Formula, Space group, Functional, Result
Ti16O31, Imm2, r²SCAN, shear modulus μ 56 GPa; E 152 GPa
(110) Ni2CuAl surface, Fm-3m, the study of adsorption in HSE06 (starting from r2SCAN's structures), adsorption energy E_ads of COOH calculated with the HSE06 hybrid functional -1.47 eV; adsorption energy E_ads of HCOO calculated with the HSE06 hybrid functional -1.81 eV; adsorption energy of COOH relative to that of HCOO at the HSE06 level 0.34 eV
(112) PtZn3 surface, I4/mmm, r²SCAN, Ead of H using r²SCAN -0.26 eV
LiSbO3, R3c, HSE06, computed band-gap energy 3.8 eV
MgSc6C2O6, Fm-3m, r²SCAN, net spin moment 0.0 Bohr magnetons per atom
RbGaO2, I-42d, an optimally tuned hybrid (PBE-based), tuned fraction of short-range exact exchange 27.6 %; quadratic spread of the Wannier function used to tune the functional 2.94 Å²
(0001) Hf4In3C2 surface, P3m1, the study of adsorption in HSE06 (starting from r2SCAN's structures), H adsorption energy (HSE06) -0.96 eV
CaSiAs2, I-42d, HSEsol, volume per atom 23 Å^3/atom